DFT results

PBE0-D3(BJ)//ωB97X-D3(BJ) predicts that gaseous PdCp⁺ (triplet, cation of: (cyclopentadienyl)palladium) (remark: the singlet is spin-contaminated, so the true gap is probably about twice this) has an electronic energy of the singlet relative to the triplet of 0.18 eV.
ωB97M-V//ωB97X-D3(BJ) gives gaseous MnO2⁺ (triplet, cation of: manganese dioxide) (remark: the singlet is spin-contaminated, so the true gap is probably about twice this; a ground state's spin is unsure) an electronic energy of the singlet relative to the triplet of 0.36 eV.
r²SCAN-D4//ωB97X-D3(BJ) gives gaseous TaHCl⁻ (triplet, anion of: chlorohydridotantalum) (remark: the singlet is spin-contaminated, so the true gap is probably about twice this; a ground state's spin is unsure) an electronic energy of the singlet relative to the triplet of -0.01 eV.
ωB97M-V//ωB97X-D3(BJ) gives gaseous RuF5⁺ (triplet, cation of: ruthenium pentafluoride) (remark: the singlet is spin-contaminated, so the true gap is probably about twice this) an electronic energy of the singlet relative to the triplet of 0.31 eV.
B2GP-PLYP-D3(BJ)//ωB97X-D3(BJ) predicts that gaseous MoMeCl4⁻ (triplet, anion of: tetrachloro(methyl)molybdenum) (remark: the singlet is spin-contaminated, so the true gap is probably about twice this) has an electronic energy of the singlet relative to the triplet of 0.38 eV.
PBE0-D3(BJ)//ωB97X-D3(BJ) predicts that gaseous RuH(CO)⁺ (triplet, cation of: carbonylhydridoruthenium) (remark: the singlet is spin-contaminated, so the true gap is probably about twice this) has an electronic energy of the singlet relative to the triplet of 0.30 eV.
B2GP-PLYP-D3(BJ)//ωB97X-D3(BJ) gives gaseous MoCl3(OMe) (name: trichloro(methoxo)molybdenum) (remark: the singlet is spin-contaminated, so the true gap is probably about twice this) an electronic energy of the singlet relative to the triplet of 0.36 eV.
r²SCAN-D4//ωB97X-D3(BJ) gives gaseous Si(OEt)⁻ (triplet, anion of: ethoxosilicon) (remark: the singlet is spin-contaminated, so the true gap is probably about twice this) an electronic energy of the singlet relative to the triplet of 0.14 eV.